DFT results

Calculations on tetragonal CuKCl2 in I-42d, No. 122 ((001) plane strained biaxially by -0.75%) with MS1 yield a strain energy of 0.648 meV per atom and an average in-plane stress (tensile positive) of -0.403 GPa. Calculations on MgHgZn2Te4 in I-42m with DFT (PBEsol) yield a volume per atom of 30.8 Å^3/atom. Calculations on Li5Ni in P-62m (on the lattice of Li5Pd) with HSE06 hybrid DFT yield an electronic DOS in a window of about ±0.2 eV centered on the Fermi energy of 0.315 states/eV per atom. With PBEsol on HSE06 bands + SOC, we obtain for tetragonal ordered Sn0.125Ge0.125Si0.75 in P-42m, No. 111 ((001) plane strained biaxially by +1.2%) (remark: doubtful) a one-third of the trace of the electron mobility tensor at 300 K of 3235 cm² V⁻¹ s⁻¹, a mean mobility of electrons parallel to the strained plane at T = 300 K of 2722 cm² V⁻¹ s⁻¹, a μe at 300 K (⊥ strained plane) of 4259 cm² V⁻¹ s⁻¹, a Tr(μh)/3 at T = 300 K of 1357 cm² V⁻¹ s⁻¹, a hole mobility at 300 K averaged over directions in the strained plane of 1256 cm² V⁻¹ s⁻¹ and an out-of-plane hole mobility at 300 K (normal to the strain plane) of 1559 cm² V⁻¹ s⁻¹. With HSE06 hybrid DFT, we obtain for Pb3Si2C3 in Fmm2 (remark: without LO-TO splitting) a highest phonon wavenumber at q = 0 (without LO–TO splitting) of 916 1/cm. With HSE06 hybrid DFT, we obtain for Ga3In2Bi3Sb2 in C2 an enthalpy of formation of -0.12 eV atom⁻¹. In experiments on Mg0.5Zn0.5O (alloy), the band gap is 4.5 eV (film, metastable solid solution). Calculations on rhombohedral ordered Mg0.5Zn0.5O in R3m, No. 160 ((0001) plane strained biaxially by -1%) with DFT (PBEsol) yield a computed band gap of 1.61 eV. Calculations on cubic AlNaCs2F6 in Fm-3m, No. 225 with DFT (PBEsol) yield a lowest optical-branch frequency at the BZ center (negative for an imaginary mode) of 81.95 1/cm. With DFT (PBEsol), we obtain for tetragonal Ni4Fe3Ge in P4/mmm, No. 123 (under an applied pressure of 8 GPa) a volume per atom of 10.6 Å^3/atom. With DFT (PBEsol), we obtain for hexagonal LiIBr2 in P63/mmc, No. 194 (+2% axial strain in the [1-100] direction) (remark: doubtful) a direction-averaged optical dielectric constant of 5.051 and a directionally averaged long-wavelength refractive index of 2.248. With MACE-MPA-0 (machine-learned potential), we obtain for trigonal Ru3As2 in P-3m1, No. 164 (constrained to the Ru3P2 lattice) a lowest optical-branch frequency at the BZ center (negative for an imaginary mode) of 149.8 1/cm. Calculations on trigonal Eu2O2Se in P-3m1, No. 164 (ε = -3% along [11-20], all other strain components zero) with DFT (PBEsol) yield a magnetic moment per atom of 2.40 μB/atom.